{"compound": "Zr2P", "space_group": "Cmmm", "method": "r2SCAN", "mean net atomic charge of Zr from Bader analysis [e]": 0.98, "mean net atomic charge of P from Bader analysis [e]": -1.96}
{"compound": "CaCu6As4", "space_group": "I4/mmm", "method": "r2SCAN", "mean net atomic charge of Ca from Bader analysis [e]": 1.43, "mean net atomic charge of Cu from Bader analysis [e]": 0.22, "mean net atomic charge of As from Bader analysis [e]": -0.69}